Within SevenNet-l3i5 (machine-learned potential), HgAg2Yb3Ge3 (space group Ima2) is found to have a transverse elastic wave velocity in the polycrystal of 1.590 km/s and a Debye temperature (elastic) of 189.1 K.

InHg2AgSe2S2 (space group Fmm2) was studied in DFT (PBEsol), where its average volume per atom equals 26.3 Å^3/atom.